Simulation summary

When Li₂C₂N₂SeS in P1 (P1-ordered, unlike-pair fraction 56%) is calculated with GGA-PBEsol (remark: doubtful: the cell isn't fully relaxed), the heat of formation is -0.28 eV per atom.

We ran GGA-PBEsol on Y2MnAl4Ge2 in I4/mmm and found that its heat of formation is -0.55 eV per atom.

We ran LAK on AlInScN₃ in P3m1 (remark: doubtful: it includes the strain energy of another functional's geometry) and found that its heat of formation is -1.11 eV per atom.

When Cd3Hg2Se4Te in Imm2 is calculated with DFT-LDA, the heat of formation is -0.36 eV per atom.

We ran rev-vdW-DF2 on Hf₂S₃Te in C2/m and found that its heat of formation is -1.50 eV per atom.

We ran r2SCAN meta-GGA on Ir3Pd5 in C2/c and found that its heat of formation is 0.16 eV per atom.

When Ni₄Pt₃ in R3 is calculated with r²SCAN+rVV10, the heat of formation is -0.06 eV per atom.

When Ru₂P₂SeS in P1̄ (P1̄-ordered, unlike-pair fraction 64%) is calculated with PET-OMAD-S (machine-learned potential), the heat of formation is -0.61 eV per atom.

We ran RPA@r²SCAN on tetragonal CHN and found that its heat of formation is 0.29 eV per atom.

When Ag2CaCl4 in C2/m is calculated with GGA-PBEsol, the heat of formation is -1.28 eV per atom.

When Lu3S4 in C2/m is calculated with PET-OMat-S (machine-learned potential), the heat of formation is -2.06 eV per atom.

We ran r2SCAN meta-GGA on Ga₃S₄ in C2/m and found that its heat of formation is -0.60 eV per atom.

When Cu3In2Sn3 in R-3m is calculated with HSE06 hybrid DFT (remark: doubtful: it relaxed to a cell whose proportions differ from the given one's by over 8%), the heat of formation is 0.20 eV per atom.

We ran BLYP on Ag₂MgGeSe₄ in Ama2 (remark: doubtful: it includes the strain energy of another functional's geometry) and found that its heat of formation is -0.50 eV per atom.

We ran MACE-MPA-0 (machine-learned potential) on Ir₄WTi₅ in P4/mmm and found that its heat of formation is -0.70 eV per atom.

When TiPd2Ag4 in C2/m is calculated with r2SCAN meta-GGA, the heat of formation is -0.17 eV per atom.

We ran GGA-PBEsol on ZrRhP in Pnma and found that its heat of formation is -1.40 eV per atom.

When AgCo₄ in R3̄m is calculated with BEEF-vdW (remark: doubtful: it includes the strain energy of another functional's geometry), the heat of formation is 0.25 eV per atom.

When Cu₄Pd₃Mn in Immm is calculated with MACE-MPA-0 (machine-learned potential), the heat of formation is -0.16 eV per atom.

We ran vdW-DF2 on GaSc₃Sb₄Se₄Te₈ in Pm and found that its heat of formation is -0.60 eV per atom.

We ran TM on TiTaMoCo in F-43m and found that its heat of formation is -0.22 eV per atom.

When Pd₂NpSi₂ in I4/mmm is calculated with MACE-MPA-0 (machine-learned potential) (remark: not the ground state), the heat of formation is -0.61 eV per atom.

When SrCuF4 in I4/mcm is calculated with GGA-PBEsol, the heat of formation is -2.74 eV per atom.

When ZnIr₄Sc₃ in R3̄m is calculated with AM05 (remark: doubtful: it includes the strain energy of another functional's geometry), the heat of formation is -0.77 eV per atom.